First-principles data

Y3AuAl3Si2 in P-62m, #189; mBEEF (remark: doubtful: it includes the strain energy of another functional's geometry); formation energy per atom: -0.8 eV/atom
In3Al2GaSb6 in P31m, #157; mBJ; orientationally averaged effective hole mass (harmonic average): 0.148 mₑ
In2Po5, 2D slab; r2SCAN; lattice parameter along the a axis: 4.478 Å; unit-cell edge length b: 17.31 Å; thickness t measured between outermost atomic centres: 4.323 Å
(100)-oriented SrBe2N2 surface in I4/mcm, #140, 11.2 Å thick; PBEsol; surface energy γ: 2.3 J/m2
(010)-oriented La8Al2Ge surface in C2/m, #12, 7.8 Å thick; HSE06 (remark: doubtful: it includes the strain energy of another functional's geometry); surface energy γ: 0.8 J/m2
Mg4Pd9AuP4 in Cm, #8, two dopants in close proximity; PBEsol (remark: doubtful); pair binding energy (negative = bound): 0.753 eV
(110)-oriented Ti5Pd3 surface in P4/mmm, #123, 8.2 Å thick; HSE06; vacuum work function: 4.0 eV
Zn2OS in I-42d; r2SCAN; lattice parameter along the a axis: 4.959 Å; unit cell dimension c: 9.901 Å
RhIn2 in P4/mmm, #123, point defect Ru_Rh, on 1 of 8 sublattice sites; r2SCAN; lattice parameter along the a axis: 4.589 Å; unit cell dimension c: 3.008 Å; average distance from the impurity site to the 10 nearest atoms: 2.796 Å; volume change per atom: -0.079 %
Pt3Ni2Au in P4/mmm, #123; PBEsol; min. optical phonon freq. at Γ (imag. as negative): 59.17 cm⁻¹
(010)-oriented Na2Cu2ZrS4 surface in C2/m, #12, 7.4 Å thick; HSE06; calculated energy band gap: 2.4 eV
Ni2Cu2Al3 in R3m, (11-20) surface, 4.0 Å film; HSE06; vacuum work function: 4.4 eV
CuCo2Ge2 in P2/c, #13, point defect Al_Co (11-fold site), on 1 of 12 sublattice sites; r2SCAN+rVV10; mean density of states in a window of roughly ±0.4 eV centred on EF: 0.456 states/eV per atom; spin polarization near EF: -5.18 %; total magnetic moment per cell: 4.152 μ_B; largest on-site spin moment: 0.884 μ_B
(10-10)-oriented Sc3GaO surface in P6_3/mmc, #194, 10.5 Å thick; HSEsol; vacuum work function: 4.0 eV
ordered ZrW0.5Mo0.5S4 in Pm, #6; HSE06+D3(BJ) (remark: doubtful: the average over energy may be far from the value at the Fermi level itself, and can even change the other way); mean density of states in a window of roughly ±0.4 eV centred on EF: 0.338 states/eV per atom
(11-20)-oriented Ba6IrPt surface in R-3, #148, 7.6 Å thick; optB88-vdW (remark: doubtful: it includes the strain energy of another functional's geometry); surface energy γ: 0.5 J/m2